harmonic transition-state theory on rev-vdW-DF2 run on CH₂CO* dissociating into CH₂* and CO* on Si-terminated RhSi (MnP type) (011) (indexed with b < a < c) precovered with 15.2 Si per square nanometre, surface cell area 1.58 nm² (remark: this method missed its lab check on clean surfaces' barriers; an adsorbed state may be short-lived; the surface itself rearranges) finished: log10 k_b (s⁻¹ per site, unit coverages) at 300 °C = -0.2
DFT-r2SCAN run on additional Pt atom in organosilicate glass (SiCOH) with a 25% fraction of CH₂ bridging groups, in the 0 charge state, mean over the most stable site of each cell (remark: this method missed its lab check; the glass is a bond-switching model) finished: nearest-neighbor distance of Pt = 2.00 Å
DFT-r2SCAN run on germanium-doped c-BN (F-43m) (Ge on 6.25% of N sites, 5.3×10²¹ Ge atoms per cm³), neutral impurities periodically arranged on sites of -43m symmetry, undoped crystal's r2SCAN cell dimensions, no spin-orbit interaction (remark: not checked against measurements; another form is close in energy, and other methods may prefer it; its carriers are neither clearly free nor bound; the valence band edge is ill-defined) finished: calculated center of gravity of the majority-spin in-gap impurity band relative to the valence-band maximum = 1.47 eV, calculated E_min − E_VBM for the majority-spin impurity band in the gap = 1.04 eV, calculated top of the spin-up (majority) in-gap impurity band, referenced to the valence band top = 2.05 eV, majority-spin in-gap impurity band (IB) filling factor = 99 %, Ge contribution to the majority-spin impurity band in the band gap = 34 %, projection of the spin-up (majority) in-gap impurity band onto the atoms adjacent to Ge = 28 %
HSE06 ΔSCF on r²SCAN+rVV10 geometries run on bare monoclinic HfO2(-111), Cl atom (in C2H6ClSi; bonded to Si, and to Hf of the surface) of reacted SiMe2Cl2 (split into C2H6ClSi (on Hf and O) and Cl (on Hf)), coverage 0.76 per nm² (remark: not checked against measurements; other products may be lower) finished: core-level Cl 2p3/2 binding-energy shift (relative to Cl bonded to Si in gaseous SiMe2Cl2) = -0.54 eV
harmonic transition-state theory on rev-vdW-DF2 run on surface step NH₃* + F* → NH₂* + HF* on an Ru(0001) slab carrying 11.8 preadsorbed F atoms per nm², surface cell area 1.02 nm² (remark: this method missed its lab check on clean surfaces' barriers; an adsorbed state may be short-lived) finished: log10 k_b (s⁻¹ per site, unit coverages) at 300 °C = 4.5
DFT-HSE06 run on InGaZnO₄ (IGZO) (P2/m), W dopant on a Ga site, Ga and Zn ordered in rows, charge +2, spin 1/2, about Cs symmetry, nucleus: W with 5 O at 1.84 to 2.11 Å, part of the defect and with the most spin (remark: transition-metal guests' couplings missed their lab check; sensitive to the k-mesh; much of the isotropic part may be the PAW potential's error; the PAW potential made test molecules' isotropic parts too large; the orbital term is left out, and may be large; the isotropic part lacks core polarization; in a test radical the isotropic part was over 25% off the all-electron value) finished: tungsten-183 principal hyperfine parameter of least magnitude = -98.8 MHz, ¹⁸³W hyperfine tensor principal value of intermediate magnitude = -125 MHz, largest-magnitude ¹⁸³W HFC principal component = -209 MHz
B3LYP-D4/C-PCM run on second intermediate in the aqueous cleavage of the Si-N bond of Si(OH)F2-NHSiH3 (a cluster model of silicon nitride) by F⁻ with NH4⁺, 3 further explicit waters, etchant at 1 mol/L, its parts already together, associative path; at this point: adduct finished: internuclear distance of the scissile Si–N bond to the leaving group = 1.962 Å
optB88-vdW//rev-vdW-DF2 run on reaction HI* → H* + I* on Si-terminated NbSi₂(10-12) precovered with 5.2 I per nm², surface cell area 1.53 nm² (remark: the same calculation in rev-vdW-DF2 missed its lab check on clean surfaces' barriers; the surface itself rearranges; the saddle is mainly another motion than the bond's breaking) finished: activation barrier relative to the adsorbed reactant = 0.18 eV, reverse barrier referenced to the products adsorbed separately = 1.36 eV, transition-state destabilisation relative to the clean surface, both energies referenced to the gas (positive = less stable) = -0.14 eV
PW6B95-D3(BJ)//ωB97X-D3(BJ) run on post-reactive complex for WO(C₂H₅)F₃ + Zn(C₂H₅)₂ → WO(C₂H₅)₂F₂ + Zn(C₂H₅)F (ligand exchange, gas phase), total electron spin 0 (remark: not checked against measurements) finished: enthalpy relative to the separated reactants at 298 K = -75.4 kJ mol⁻¹
DD-r²SCAN run on w-aluminum nitride, C dopant on an Al site, spin magnetic moments of 1 and 0 μB in charge states +2 and +1, respectively (remark: one vibration describes it poorly; from an extrapolated curve; such barriers missed their lab check, and real ones can be far lower) finished: non-radiative hole-capture barrier by Marcus theory, starting from charge state +1 = 0.11 eV
LDA on r²SCAN+rVV10 geometries run on zero-bias MIM junction of FE HfO₂(111) (Pca2_1) with Ru(0001) on both sides, 6 cation planes thick, hcp Ru strained to fit the film, abrupt single-domain model, polarization counted from cubic fluorite, with 1/2 O added and 1/2 H added for each outermost cation at its top interface (remark: not checked against measurements; such voltages were far off in lab checks, mostly with the wrong sign) finished: built-in potential difference at zero D field (electron SBH, top minus bottom) = 0.17 V
PBE0-D3(BJ)/SMD//B3LYP-D4 run on Ta-O bond-breaking step in wet etching of Ta₂O₅ (modeled by the TaO(OH)₂-OTaO(OH)₂ cluster) by liquid water, microsolvated by 3 additional waters, hydrolysis in pure water (remark: this method missed its lab check; the change with temperature is unreliable; the metal has fewer neighbors than in many solids, so may react far more easily than its film; the metal may hold too few waters; ωB97M-V's barriers on metals are below measured ones; forms with a further bridge, which can be much lower, were left out) finished: log10 of the pseudo-first-order Eyring rate constant per bond in s⁻¹ at 80 °C in pure water = 5.0, log10 of the pseudo-first-order Eyring rate constant per bond in s⁻¹ at 160 °C in pure water = 6.4